First-principles data

compound  symmetry  case  method  remark  result
ordered Hf0.5Zr0.5O2  Pc  v_Hf defect, net spin 1 μB at charge -1 and 0 μB at charge -2  hybrid DFT (HSE06)  such barriers missed their lab check, and real ones can be far lower  classical capture barrier from the configuration-coordinate curves (electron capture at charge -1) 0.87 eV; Marcus capture barrier (electron capture at charge -1) 0.77 eV
wurtzite ZnO  -  Au_Zn defect, net spin 1 μB at charge +2 and 0 μB at charge +1  hybrid DFT (HSE06)  such barriers missed their lab check, and real ones can be far lower  classical capture barrier from the configuration-coordinate curves (electron capture at charge +2) 1.05 eV; Marcus capture barrier (electron capture at charge +2) 1.35 eV; classical capture barrier from the configuration-coordinate curves (hole capture at charge +1) 0.11 eV; Marcus capture barrier (hole capture at charge +1) 0.11 eV
alpha-Al2O3  -  N_O-v_O, net spin 1 μB at charge 0 and 0 μB at charge -1  HISS  such barriers missed their lab check, and real ones can be far lower  classical capture barrier from the configuration-coordinate curves (electron capture at charge 0) 1.05 eV; Marcus capture barrier (electron capture at charge 0) 0.77 eV; Marcus capture barrier (hole capture at charge -1) 1.98 eV
β-Si3N4  P63/m  Hf_Si-v_N, on the N site with 3 Si neighbours at a mean 1.73 Å, net spin 0 μB at charge +1 and 1 μB at charge 0  DD-r2SCAN  such barriers missed their lab check, and real ones can be far lower  classical capture barrier from the configuration-coordinate curves (hole capture at charge 0) 1.08 eV; Marcus capture barrier (hole capture at charge 0) 0.82 eV
rutile TiO2  -  v_Ti defect, net spin 2 μB at charge 0 and 1 μB at charge -1  DD-r2SCAN  one charge is never the lowest (negative U); one vibration describes it poorly; depends on the cell's size; the host also self-traps holes; from an extrapolated curve; such barriers missed their lab check, and real ones can be far lower  classical capture barrier from the configuration-coordinate curves (hole capture at charge -1) 0.00 eV; Marcus capture barrier (hole capture at charge -1) 0.00 eV
monoclinic ZrO2  P21/c  As_O defect, on the O site with 4 Zr neighbours at a mean 2.21 Å, net spin 0 μB at charge +3 and 1 μB at charge +2, in a metastable form at charge +2  DD-r2SCAN  it has rearranged away from the named sites; one charge is never the lowest (negative U); from an extrapolated curve; such barriers missed their lab check, and real ones can be far lower  classical capture barrier from the configuration-coordinate curves (electron capture at charge +3) 0.05 eV; Marcus capture barrier (electron capture at charge +3) 0.02 eV
monoclinic HfO2  P21/c  C_O-v_O, on the O site with 3 Hf neighbours at a mean 2.08 Å and the O site with 3 Hf neighbours at a mean 2.08 Å, net spin 1 μB at charge +3 and 0 μB at charge +2, in a metastable form at charge +2  DFT (r2SCAN)  it has rearranged away from the named sites; one charge is never the lowest (negative U); such barriers missed their lab check, and real ones can be far lower  classical capture barrier from the configuration-coordinate curves (electron capture at charge +3) 0.81 eV; Marcus capture barrier (electron capture at charge +3) 0.40 eV
β-Ga2O3  -  Ca_Ga-v_O, on the Ga site with 4 O neighbours at a mean 1.84 Å and the O site with 3 Ga neighbours at a mean 1.91 Å, net spin 2 μB at charge +3 and 1 μB at charge +2  hybrid DFT (HSE06)  the carrier changes its orbital on the way; the host also self-traps holes; such barriers missed their lab check, and real ones can be far lower  classical capture barrier from the configuration-coordinate curves (hole capture at charge +2) 0.18 eV
zinc-blende GaP  F-43m  Co on Ga's site, net spin 2 μB at charge 0 and 3 μB at charge -1  DFT (r2SCAN)  depends on the cell's size; from an extrapolated curve; such barriers missed their lab check, and real ones can be far lower  classical capture barrier from the configuration-coordinate curves (hole capture at charge -1) 0.10 eV
bixbyite In2O3  -  N_O-H_i, net spin 1 μB at charge +3 and 0 μB at charge +2, in a metastable form at charge +2  HISS  it has rearranged away from the named sites; one charge is never the lowest (negative U); the pair isn't bound at some charges; the carrier changes its orbital on the way; the host also self-traps holes; from an extrapolated curve; such barriers missed their lab check, and real ones can be far lower  classical capture barrier from the configuration-coordinate curves (hole capture at charge +2) 0.04 eV
zinc-blende InP  F-43m  In on P's site, net spin 3 μB at charge +1 and 2 μB at charge 0  DD-r2SCAN  from an extrapolated curve; such barriers missed their lab check, and real ones can be far lower  classical capture barrier from the configuration-coordinate curves (electron capture at charge +1) 0.21 eV
B1 MgO  -  Pb_Mg defect, net spin 0 μB at charge +2 and 1 μB at charge +1  DD-r2SCAN  from an extrapolated curve; such barriers missed their lab check, and real ones can be far lower  classical capture barrier from the configuration-coordinate curves (electron capture at charge +2) 1.39 eV
zinc-blende GaAs  F-43m  S on As's site next to a vacancy of Ga, net spin 1 μB at charge -1 and 0 μB at charge -2  DFT (r2SCAN)  such barriers missed their lab check, and real ones can be far lower  classical capture barrier from the configuration-coordinate curves (electron capture at charge -1) 0.35 eV; Marcus capture barrier (electron capture at charge -1) 0.60 eV; Marcus capture barrier (hole capture at charge -2) 0.16 eV
low quartz (SiO2)  -  F_O-Hf_Si, net spin 1 μB at charge 0 and 0 μB at charge -1, in a metastable form at charge -1  HISS  it has rearranged away from the named sites; one charge is never the lowest (negative U); one vibration describes it poorly; such barriers missed their lab check, and real ones can be far lower  classical capture barrier from the configuration-coordinate curves (electron capture at charge 0) 0.34 eV; Marcus capture barrier (electron capture at charge 0) 0.31 eV; Marcus capture barrier (hole capture at charge -1) 1.32 eV
4H-SiC  -  N_C-N_i, on the hexagonal site of C, net spin 1 μB at charge +1 and 0 μB at charge 0, in a metastable form at charge +1  hybrid DFT (HSE06)  such barriers missed their lab check, and real ones can be far lower  classical capture barrier from the configuration-coordinate curves (hole capture at charge 0) 0.03 eV; Marcus capture barrier (hole capture at charge 0) 0.03 eV
wurtzite GaN  P63mc  Al_Ga-v_Ga, net spin 2 μB at charge -1 and 1 μB at charge -2  DFT (r2SCAN)  from an extrapolated curve; such barriers missed their lab check, and real ones can be far lower  classical capture barrier from the configuration-coordinate curves (hole capture at charge -2) 1.06 eV
rutile GeO2  -  Hg_Ge defect, net spin 2 μB at charge 0 and 1 μB at charge -1  HISS  from an extrapolated curve; such barriers missed their lab check, and real ones can be far lower  classical capture barrier from the configuration-coordinate curves (electron capture at charge 0) 0.96 eV
wurtzite AlN  P63mc  Si_Al-v_Al, net spin 1 μB at charge -1 and 0 μB at charge -2, in a metastable form at charge -1  hybrid DFT (HSE06)  the carrier changes its orbital on the way; such barriers missed their lab check, and real ones can be far lower  classical capture barrier from the configuration-coordinate curves (electron capture at charge -1) 1.66 eV; Marcus capture barrier (electron capture at charge -1) 1.92 eV; Marcus capture barrier (hole capture at charge -2) 0.88 eV
cubic Y2O3  -  N_O defect, net spin 1 μB at charge +4 and 2 μB at charge +3, in a metastable form at charge +3  HISS  it has rearranged away from the named sites; one charge is never the lowest (negative U); a lower electronic state was found; from an extrapolated curve; such barriers missed their lab check, and real ones can be far lower  classical capture barrier from the configuration-coordinate curves (electron capture at charge +4) 0.83 eV
zincblende Si0.5Ge0.5  -  v_Si-H_i, an ordered alloy, net spin 2 μB at charge -1 and 1 μB at charge -2  DFT (r2SCAN)  the spin is unsure; such barriers missed their lab check, and real ones can be far lower  classical capture barrier from the configuration-coordinate curves (electron capture at charge -1) 0.00 eV; Marcus capture barrier (electron capture at charge -1) 0.00 eV; Marcus capture barrier (hole capture at charge -2) 0.67 eV
diamond-cubic Ge  Fd-3m  In on Ge's site next to a vacancy of Ge, net spin 1 μB at charge 0 and 0 μB at charge -1  hybrid DFT (HSE06)  it has rearranged away from the named sites; a lower electronic state was found; the spin is unsure; depends on the cell's size; from an extrapolated curve; such barriers missed their lab check, and real ones can be far lower  classical capture barrier from the configuration-coordinate curves (hole capture at charge -1) 0.20 eV
diamond cubic Si  Fd-3m  Al on Si's site next to Pt on Si's site, net spin 1 μB at charge 0 and 0 μB at charge -1  DD-r2SCAN  the spin is unsure; from an extrapolated curve; such barriers missed their lab check, and real ones can be far lower  classical capture barrier from the configuration-coordinate curves (electron capture at charge 0) 0.17 eV
BN  F4̄3m, No. 216  zinc substituting for boron, overall spin moment 1 μB when the defect charge is 0, 0 μB when it is -1  DFT (r2SCAN)  from an extrapolated curve; such barriers missed their lab check, and real ones can be far lower  classical capture barrier from the configuration-coordinate curves (hole capture at charge -1) 0.16 eV
antiferrodistortive SrTiO3  -  Cu_Ti defect, net spin 2 μB at charge -1 and 1 μB at charge -2  hybrid DFT (HSE06)  depends on the cell's size; may include a distortion of the host itself; from an extrapolated curve; such barriers missed their lab check, and real ones can be far lower  classical capture barrier from the configuration-coordinate curves (electron capture at charge -1) 0.30 eV